Calculated properties

Q: What does WC give for Pb6SiSe8 in F-43m (remark: doubtful: it includes the strain energy of another functional's geometry)?
A: The formation energy is -0.32 eV per atom.

Task: estimate the HSE06 result for ZrHf3N4O2 in Amm2 (remark: doubtful: it includes the strain energy of another functional's geometry).
Answer: formation energy -2.40 eV per atom

Q: What does HSE06 give for NiY8 in P-62m (remark: doubtful: it includes the strain energy of another functional's geometry)?
A: The formation energy is -0.08 eV per atom.

Q: What does GAM give for CsK2OCl in P4/mbm?
A: The formation energy is -1.24 eV per atom.

Task: estimate the SCAN result for La3B2C2O2 in C2/m (remark: doubtful: it includes the strain energy of another functional's geometry).
Answer: formation energy -1.55 eV per atom

Q: What does LDA give for NaHg2GaSe3S in Cm (remark: doubtful: it includes the strain energy of another functional's geometry)?
A: The formation energy is -0.56 eV per atom.

Q: What does SevenNet-0 (machine-learned potential) give for CuNiLa2 in Fm-3m?
A: The formation energy is -0.21 eV per atom.

Task: estimate the PET-OMat-S (machine-learned potential) result for PbPtU in P-62m.
Answer: formation energy -0.24 eV per atom

Q: What does HSE06 give for Ta2Re4Mo in C2/m?
A: The formation energy is -0.19 eV per atom.

Task: estimate the HSE06 result for GaRhHf in P-62m.
Answer: formation energy -0.99 eV per atom

Q: What does SevenNet-0 (machine-learned potential) give for Sn3Fe3V2 in Pmmm?
A: The formation energy is 0.07 eV per atom.

Task: estimate the LDA result for HfNb2MoS8 in Imm2 (remark: doubtful: it includes the strain energy of another functional's geometry).
Answer: formation energy -1.28 eV per atom

Q: What does r2SCAN give for CuPtWTi in Pm?
A: The formation energy is -0.25 eV per atom.

Task: estimate the PET-OMat-S (machine-learned potential) result for CuIr6Fe in P4/mmm.
Answer: formation energy 0.07 eV per atom

Q: What does rSCAN give for ZnMg2S2Se in I4mm (remark: doubtful: it includes the strain energy of another functional's geometry)?
A: The formation energy is -1.26 eV per atom.

Task: estimate the PBEsol result for SnInPd in R3m.
Answer: formation energy -0.24 eV per atom